Simulation summary

| formula | system | method | remark | ¹⁷O quadrupole coupling constant (C_Q) [MHz] | quadrupole asymmetry parameter η |
|---|---|---|---|---|---|
| low-density amorphous InGaZnO4 (5.53 g/cm³) | O atom (bonded to 1 In and 2 Ga; 3.61 Å from the defect) at interstitial H (charge +1; as a hydroxyl; nearest metals Zn at 2.4 Å, Ga at 2.5 Å, Ga at 2.5 Å, In at 2.6 Å and In at 3.0 Å) | r²SCAN | such values missed their lab check; a learned potential made the glass | 5.91 | 0.37 |